Calculated properties

| Crystal | Symmetry | System | Method | Remark | Result |
|---|---|---|---|---|---|
| monoclinic tantalum pentoxide | C2/m | T = 600 K | r²SCAN | - | median vg (heat carriers, highest-κ direction) 4.5 km/s; median τ of heat-carrying phonons along the κ_max direction 0.91 ps |
| alpha-Sr3(PO4)2 | R-3m | - | HSE | - | ε_inf 2.88; index of refraction (n) 1.70; Δn 0.011; electronic zero-frequency reflectivity R(0) 0.067; optical polarizability 15.3 Å³ per formula unit |
| rhombohedral ScSbSe₃ | R3m | - | r²SCAN+rVV10 | - | convex hull distance ΔE_hull 41 meV per atom; cohesive energy per atom 4.11 eV per atom; crystallographic density Dx 5.26 g/cm^3; formation energy with SOC -1.087 eV per atom |
| C54 TiSi2 | Fddd | - | r²SCAN | - | transition temperature Tc calculated with μ* set to 0.10 0.16 K; transition temperature Tc calculated with μ* set to 0.16 0.00 K |
| SrZnAs2O7 | P21/c | electrons | HSE06 with spin–orbit coupling | - | Seebeck coefficient S at T = 300 K and doping concentration 1e+18 cm⁻³ -386 μV K⁻¹; Seebeck coefficient S at T = 300 K and doping concentration 1e+19 cm⁻³ -196 μV K⁻¹; Seebeck coefficient S at T = 300 K and doping concentration 1e+20 cm⁻³ -61 μV K⁻¹ |
| rhombohedral La₈As₄Se₃S | R3̄m | - | r²SCAN | - | electron-phonon coupling parameter λep 0.25; share of the total EPC constant due to the three lowest-frequency phonon branches 3 %; SC transition temperature (Tc) 0.00 K; Tc (anisotropic) 0.00 K; electronic heat capacity coefficient renormalised by electron-phonon coupling 18 mJ/(K² mol of formula units); DOS at EF summed over both spin channels 0.38 per eV per atom |
| rhombohedral barium zirconium borate | R3̄ | - | r²SCAN | - | fixed-lattice dE_CBM/dT at 300 K -0.41 meV/K; CBM ZPR (fixed lattice) -291 meV; fixed-lattice ΔE_CBM(300 K) -372 meV |
| monoclinic KDy(CO₃)₂ | C2/c | - | r²SCAN | - | ε_inf 2.69; vibrational part of the static dielectric constant 4.88; index of refraction (n) 1.64; Δn 0.125; electronic zero-frequency reflectivity R(0) 0.059; optical polarizability 11.1 Å³ per formula unit |
| orthorhombic InAlN₂ | Pmc2₁ | - | r²SCAN | - | refractive index for light polarized along the a axis 2.316; refractive index for light polarized along the b axis 2.350; refractive index for light polarized along the c axis 2.372 |
| CuSnF6 | P-1 | - | PBEsol+U | - | ε_inf 2.47; vibrational part of the static dielectric constant 3.34; index of refraction (n) 1.57; Δn 0.050; electronic zero-frequency reflectivity R(0) 0.049; optical polarizability 8.41 Å³ per formula unit |
| orthorhombic GaAl₃N₄ | Pmn2₁ | - | r²SCAN | signs depend on the cell's orientation | d15 coefficient -2.8 pC/N; d24 coefficient -2.8 pC/N; d31 coefficient -1.8 pC/N; d32 coefficient -1.8 pC/N; d33 coefficient 4.0 pC/N |
| rhombohedral Cs₆OCl₄ | R3̄c | - | r²SCAN and r²SCAN+rVV10 | - | ε_inf 2.69; vibrational part of the static dielectric constant 4.00; index of refraction (n) 1.64; Δn 0.001; electronic zero-frequency reflectivity R(0) 0.059; optical polarizability 35.4 Å³ per formula unit |